[DD-PBE0 on HSE06 geometries] wurtzite GaN (P63mc), Mg on Ga's site next to Mn on Ga's site, charge +1, spin 1, about Cs symmetry, nucleus: Mg with 4 N at 2.02 to 2.14 Å, part of the defect, 3.19 Å from the atom with the most spin (remark: the isotropic part lacks core polarization): ²⁵Mg isotropic hyperfine coupling constant = -1.01 MHz, anisotropic ²⁵Mg hyperfine coupling constant b (A∥ = a + 2b) = -0.19 MHz
[r²SCAN on HSE06 geometries] magnesia (Fm-3m), Ti at the Mg position complexed with Al at the Mg position, charge +1, spin 1, about C2v symmetry, nucleus: Mg with 6 O at 2.09 to 2.30 Å, 2.98 Å from the atom with the most spin, mean of 2 alike (remark: the isotropic part lacks core polarization): ²⁵Mg isotropic hyperfine coupling constant = 0.31 MHz, anisotropic ²⁵Mg hyperfine coupling constant b (A∥ = a + 2b) = -0.20 MHz
[r²SCAN on HSE06 geometries] tetragonal SrTiO3 (I4/mcm), Mg on Ti's site next to interstitial H, charge 0, spin 1/2, about C1 symmetry, nucleus: Mg with 6 O at 1.96 to 2.09 Å and 1 H at 2.00 Å, part of the defect, 2.05 Å from the atom with the most spin (remark: this charge is never the stable one; some of the distortion may be the host's own; the isotropic part lacks core polarization): ²⁵Mg isotropic hyperfine coupling constant = 1.82 MHz, anisotropic ²⁵Mg hyperfine coupling constant b (A∥ = a + 2b) = -0.18 MHz
[DFT-HSE06] 4H-SiC (P63mc), Mg on Si's site next to Mg on Si's site, 4H polytype, charge 0, spin 2, on the hexagonal site of Si and the quasi-cubic site of Si, about C1 symmetry, nucleus: Mg with 4 C at 2.06 to 2.13 Å, part of the defect, 2.06 Å from the atom with the most spin (remark: a state with opposed spins is lower; the ground state is unsure; the isotropic part lacks core polarization): ²⁵Mg isotropic hyperfine coupling constant = 5.36 MHz, anisotropic ²⁵Mg hyperfine coupling constant b (A∥ = a + 2b) = 0.65 MHz
[PBEsol on HSE06 geometries] h-boron nitride, N-on-B antisite defect complexed with Mg at the B position, at the measured lattice, charge 0, spin 1/2, about C1 symmetry, nucleus: Mg with 4 N at 1.88 to 2.20 Å, part of the defect, 2.83 Å from the atom with the most spin (remark: the isotropic part lacks core polarization): ²⁵Mg isotropic hyperfine coupling constant = -2.81 MHz, anisotropic ²⁵Mg hyperfine coupling constant b (A∥ = a + 2b) = -0.41 MHz
[DD-PBE0 on HSE06 geometries] cubic diamond (carbon), Si at a substitutional site complexed with Mg at a substitutional site, charge -1, spin 1/2, about Cs symmetry, nucleus: Mg with 9 C at 1.80 to 2.22 Å and 1 Si at 2.22 Å, part of the defect, 1.8 Å from the atom with the most spin (remark: the isotropic part lacks core polarization): ²⁵Mg isotropic hyperfine coupling constant = 4.34 MHz, anisotropic ²⁵Mg hyperfine coupling constant b (A∥ = a + 2b) = -2.11 MHz